InSbTe2 (No. 11) / r2SCAN+rVV10 / visible light transmittance of a 10 nm film 20 %
MgO2Pt (No. 65) / r²SCAN / visible light transmittance of a 10 nm film 65 %
NbS3 (No. 11) / r2SCAN+rVV10 / visible light transmittance of a 10 nm film 52 %
Pd4Sn4Sr3 (No. 71) / r²SCAN / visible light transmittance of a 10 nm film 44 %
F6NaO2Re2 (No. 12) / r²SCAN / visible light transmittance of a 10 nm film 81 %
S3Ta (No. 11) / r2SCAN+rVV10 / visible light transmittance of a 10 nm film 48 %
ScMoN2 (R-3m) / r²SCAN / visible light transmittance of a 10 nm film 35 %
CaHg2 (No. 191) / r²SCAN / visible light transmittance of a 10 nm film 45 %
SrCaNi2As2 (P-3m1) / r²SCAN / visible light transmittance of a 10 nm film 48 %
CuIBr (P21/c) / r2SCAN+U+rVV10 / visible light transmittance of a 10 nm film 75 %
BiMg2S (No. 166) / r²SCAN / visible light transmittance of a 10 nm film 43 %
S2SnTi (No. 166) / r²SCAN / visible light transmittance of a 10 nm film 39 %
HoSe2 (No. 129) / r²SCAN / visible light transmittance of a 10 nm film 68 %
Mg2AgN (Cmcm) / r²SCAN / visible light transmittance of a 10 nm film 45 %
HoTe3 (Cmcm) / r2SCAN+rVV10 / visible light transmittance of a 10 nm film 57 %
AgOY (No. 64) / r²SCAN / visible light transmittance of a 10 nm film 58 %
Ca2As2Te (I4/mmm) / r2SCAN+rVV10 / visible light transmittance of a 10 nm film 63 %
1T-NbS2 / r2SCAN+rVV10 / visible light transmittance of a 10 nm film 56 %
BaPSb (No. 11) / r2SCAN+rVV10 / visible light transmittance of a 10 nm film 40 %
Ca3N4 (No. 12) / r²SCAN / visible light transmittance of a 10 nm film 80 %
SrNiAs (P63/mmc) / r²SCAN / visible light transmittance of a 10 nm film 49 %
LaSe3 (No. 63) / r2SCAN+rVV10 / visible light transmittance of a 10 nm film 60 %
Li2PdH2 (I4/mmm) / r²SCAN / visible light transmittance of a 10 nm film 61 %
InMg2N (No. 166) / r²SCAN / visible light transmittance of a 10 nm film 39 %
Ni3Sr (No. 166) / r²SCAN / visible light transmittance of a 10 nm film 32 %
SSe2Y (No. 63) / r2SCAN+rVV10 / visible light transmittance of a 10 nm film 53 %
Hg2Na (No. 191) / r²SCAN / visible light transmittance of a 10 nm film 45 %
BCl2Hf2 (No. 166) / r2SCAN+rVV10 / visible light transmittance of a 10 nm film 58 %
HfMgN4Nb2 (No. 10) / r²SCAN / visible light transmittance of a 10 nm film 58 %